- TiTa2HfO8 [#8]: HSE06 hybrid DFT electronic DOS in a window of about ±0.4 eV centered on the Fermi energy 0.079 states/eV per atom
- NiRh4Ca2B4 [#69], Rh-site Co (Co_{Rh}) (site 1 of 2), sublattice concentration 1/12: HSE06 hybrid DFT (remark: doubtful: the average over energy may be far from the value at the Fermi level itself, and can even change the other way) electronic DOS in a window of about ±0.4 eV centered on the Fermi energy 0.110 states/eV per atom
- ordered AlAs0.5Sb0.5 [#8], Sb-site Ge (Ge_{Sb}) (site 2 of 3), sublattice concentration 1/8: HISS electronic DOS in a window of about ±0.4 eV centered on the Fermi energy 0.238 states/eV per atom
- Sr4Ir2CdIn3 [Cm]: optB88-vdW electronic DOS in a window of about ±0.4 eV centered on the Fermi energy 0.647 states/eV per atom
- Tl3InCu2Cl4Br4 [Amm2]: r2SCAN meta-GGA electronic DOS in a window of about ±0.4 eV centered on the Fermi energy 0.396 states/eV per atom
- magnetite (Fe3O4) [Fd-3m], Si substituting for O, 6.25% Si: DFT (PBEsol) (remark: doubtful: the cells may be in different spin or electronic states, so their differences needn't come from the stated change) electronic DOS in a window of about ±0.4 eV centered on the Fermi energy 0.844 states/eV per atom, spin polarisation near the Fermi level -56.06 %, net spin magnetization integrated over the cell 29.86 μB, highest spin moment of any atom 3.619 μB
- Sn2Ni4CaSr [#187], neutral vacant Sr site (Va_{Sr}), 32-atom simulation cell: TASK electronic DOS in a window of about ±0.4 eV centered on the Fermi energy 0.606 states/eV per atom
- Al2Ga3Y [#164], neutral vacant Ga site (Va_{Ga}) (14-fold site), 36-atom simulation cell: r2SCAN meta-GGA electronic DOS in a window of about ±0.4 eV centered on the Fermi energy 0.324 states/eV per atom
- Ta2Se [P4/nmm], Ru substituting for Ta (13-fold site), 1 in 16: r2SCAN+rVV10 electronic DOS in a window of about ±0.4 eV centered on the Fermi energy 0.522 states/eV per atom
- ordered HfAs0.5P0.5 [#160], Hf-site Sc (Sc_{Hf}) (site 2 of 2), sublattice concentration 1/26: DFT (PBEsol) electronic DOS in a window of about ±0.4 eV centered on the Fermi energy 0.213 states/eV per atom
- Ti4Cu2O [Fd-3m], Mn substituting for Ti (16-fold site), 1 in 16: r2SCAN meta-GGA electronic DOS in a window of about ±0.4 eV centered on the Fermi energy 0.632 states/eV per atom, spin polarisation near the Fermi level -16.65 %, net spin magnetization integrated over the cell 10.49 μB, highest spin moment of any atom 3.901 μB
- WAl12 [Im-3], Cd substituting for Al, 1 in 24: TM electronic DOS in a window of about ±0.4 eV centered on the Fermi energy 0.385 states/eV per atom
- Mn5Si3-type Y5Si3, Y-site Ba (Ba_{Y}) (15-fold site), sublattice concentration 1/20: HSE06 hybrid DFT electronic DOS in a window of about ±0.4 eV centered on the Fermi energy 0.452 states/eV per atom
- SnPdY [#157], neutral Pd on the Y site (Pd_{Y}), 27-atom simulation cell: optB88-vdW electronic DOS in a window of about ±0.4 eV centered on the Fermi energy 0.518 states/eV per atom
- InY4S2 [#11], In-site Ga (Ga_{In}), sublattice concentration 1/4: r2SCAN meta-GGA electronic DOS in a window of about ±0.4 eV centered on the Fermi energy 0.585 states/eV per atom
- Zr5C4N [C2/m], neutral C vacancy (site 2 of 2), 30-atom cell: r2SCAN meta-GGA electronic DOS in a window of about ±0.4 eV centered on the Fermi energy 0.212 states/eV per atom